DFT results

## monoclinic SnGeSiN4 (Pm, monoclinic), under uniaxial strain of +1% in the [100] direction, other dimensions fixed
DFT-PBEsol results
remark: doubtful
hole effective mass (harmonic mean over directions): 2.872 m₀

## rhombohedral ZnGaInO4 (R3m, rhombohedral), +1% strain applied along the [11-20] axis
DFT-r2SCAN results
hole effective mass (harmonic mean over directions): 1.169 m₀

## monoclinic Sc2YLaO6 (Cm, monoclinic), under uniaxial strain of +2.25% in the [100] direction, other dimensions fixed
DFT (LDA) results
hole effective mass (harmonic mean over directions): 2.217 m₀
E_strained − E_unstrained: 4.154 meV/atom
applied uniaxial stress (σ > 0 for tension): 4.508 GPa

## O3-NaCoO2 (R-3m), at 5 GPa
SCAN results
hole effective mass (harmonic mean over directions): 3.653 m₀

## Sn3HfSe6S2, two-dimensional structure, under an in-plane biaxial strain of +1.5%
optB86b-vdW results
remark: doubtful
hole effective mass (harmonic mean over directions): 0.444 m₀

## monoclinic Zn5CdS3Se3 (Cm, monoclinic), (100) biaxial strain, ε_∥ = +3%, ε_⊥ = 0
DFT (LDA) results
hole effective mass (harmonic mean over directions): 0.294 m₀
average in-plane stress (tensile positive): 4.454 GPa

## monoclinic SnHfO4 (P2/c, monoclinic)
rSCAN results
hole effective mass (harmonic mean over directions): 2.109 m₀

## monoclinic Bi2RbCsF8 (P2/m, monoclinic), +0.5% (010) biaxial strain
DFT-PBEsol results
remark: doubtful
hole effective mass (harmonic mean over directions): 2.055 m₀

## orthorhombic Zn2Cd3Mg3O8 (Pmm2, orthorhombic), +1.5% (001) biaxial strain
DFT-PBE results
hole effective mass (harmonic mean over directions): 2.998 m₀
E_strained − E_unstrained: 3.566 meV/atom
average in-plane stress (tensile positive): 3.479 GPa

## MoS2, sheet, -0.5% uniaxial strain along a shortest lattice vector
DFT-PBE results
remark: doubtful
hole effective mass (harmonic mean over directions): 0.568 m₀

## orthorhombic InI (Cmcm, orthorhombic)
rev-vdW-DF2 results
remark: doubtful
hole effective mass (harmonic mean over directions): 0.273 m₀

## cubic ordered Ge2.5Si0.5N4 (F-43m, cubic)
PBE+D3 results
hole effective mass (harmonic mean over directions): 0.714 m₀

## Hf3Ge2SiN8 (Pm)
mBJ results
remark: doubtful
hole effective mass (harmonic mean over directions): 1.764 m₀

## orthorhombic ZnMgSi2O6 (Pmc21, orthorhombic), lattice fixed to that of MgZnGe2O6
DFT-PBE results
hole effective mass (harmonic mean over directions): 5.234 m₀

## monoclinic SnCdO3 (C2/m, monoclinic), -3% (001) biaxial strain
DFT-PBE results
remark: doubtful
hole effective mass (harmonic mean over directions): 4.025 m₀

## Sn3ZnO4 (R3m), at 2 GPa
rev-vdW-DF2 results
hole effective mass (harmonic mean over directions): 1.302 m₀

## trigonal GaInCu2O4 (P-3m1, trigonal)
PBE+U+D3(BJ) results
remark: doubtful
hole effective mass (harmonic mean over directions): 1.953 m₀

## BaSrTi2O6 (P4mm), +1.6% uniaxial strain along [110]
revPBE results
remark: doubtful
hole effective mass (harmonic mean over directions): 1.169 m₀

## SnZnSe2 (R3m)
rev-vdW-DF2 results
hole effective mass (harmonic mean over directions): 0.429 m₀

## tetragonal ordered Hf0.25Zr0.75Se2 (P-4m2, tetragonal)
DFT-PBE results
hole effective mass (harmonic mean over directions): 0.268 m₀

## rhombohedral ZnMg6S7 (R-3m, rhombohedral)
PBEsol+D3(BJ) results
hole effective mass (harmonic mean over directions): 0.841 m₀

## rock-salt NaCl (Fm-3m)
PBE+D3(BJ) results
hole effective mass (harmonic mean over directions): 1.293 m₀

## wurtzite CdSe (P63mc)
mBJ results
hole effective mass (harmonic mean over directions): 0.424 m₀
measured: hole mass 0.63 m_e (wurtzite, density-of-states, valence band v1)

## minrecordite ZnCaC2O6
DFT-r2SCAN results
hole effective mass (harmonic mean over directions): 2.292 m₀